DFT-r2SCAN gives Cs3NbO8 (I-42m) (on the lattice of Rb3NbO8) (remark: doubtful) a harmonic average of the effective mass of holes over crystal directions of 3.532 m_0. DFT-r2SCAN predicts that LiBi (R-3m) has an average DOS within approximately ±0.2 eV of the Fermi level of 0.337 states/eV per atom and an avg. Fermi velocity vF of 10.15 10⁵ m/s. vdW-DF-cx gives CsBrF2 (R-3m) an atomic volume of 31 Å3/atom. r²SCAN+D3(BJ) predicts that Fr2AsOF5 (I4mm) (3 GPa) (remark: doubtful) has a harmonic average of the effective mass of holes over crystal directions of 1.935 m_0. vdW-DF3-opt1 gives Hf2PtS4Te2 (P3m1) a calculated band gap Eg of 0.0 eV. r²SCAN+D3(BJ) gives ordered W0.75Mo0.25SeTe (Cm) (under uniaxial strain of +2% in the [100] direction) a cell length a of 28.86 Å, a lattice parameter b of 3.413 Å, a lattice parameter c of 5.901 Å, a mass density of 8.623 g/cc, a mean distance to the closest neighbouring atom of 2.593 Å and a d_min(Mo–first shell) of 2.537 Å. DFT-HSE06 gives Ba4TiRuO8 (Cmmm) (under uniaxial strain of -1% in the [010] direction) a calculated band gap Eg of 1.8 eV. DFT-PBEsol predicts that Hg2Mg3S4Se (R3m) (+1.5% shear strain between [11-20] and [0001]) has a harmonic average of the effective mass of holes over crystal directions of 0.248 m_0, an elastic strain energy of 0.248 meV/atom and a shear stress of 0.219 GPa. DFT-HSE06 gives ScCr2B6 (P6/mmm) a net magnetization of 0.5 μ_B/atom. DFT-r2SCAN gives LaYFe2CSi2 (Cm) (under uniaxial strain of -2.4% in the [010] direction) a longest C bond length in the first coordination shell of 1.784 Å and an average Poisson strain of 0.960 %. r²SCAN+SOC predicts that Nb10Ge7 (P-31m) has an atomic volume of 17 Å3/atom. DFT-r2SCAN gives Nb2Os3Sn2 (R3m) (under uniaxial strain of -1% in the [0001] direction) an average Poisson strain of 0.281 %. DFT-HSE06 predicts that Cs3Au2I (C2/c) has an energy relative to the Immm ordering of -0.097 meV/atom. DFT-HSE06 predicts that CoCu11 (C2/m) (+3% equibiaxial strain in (010)) has a calculated band gap Eg of 0.0 eV. DSH gives ZnSnCl6 (R-3) (+3% biaxial (0001) strain at constant perpendicular cell length) a calculated minimum vertical band gap of 4.014 eV. r²SCAN-L gives Hf2Co6B (Fm-3m) a net magnetization of 0.3 μ_B/atom.